DFT results

r2SCAN run on marcasite-type RuSb2 finished: total magnetic moment per atom = 0.0 μ_B/atom